Sb3TeI7 (space group P3m1) by r²SCAN+rVV10 => field gradient Vzz (Sb) -12.0 ×10²¹ V/m², field gradient's asymmetry (Sb) 0.02, quadrupole coupling size (Sb) 158 MHz, highest NQR line (Sb) 47.4 MHz, field gradient Vzz (Te) -1.05 ×10²¹ V/m², field gradient's asymmetry (Te) 0.00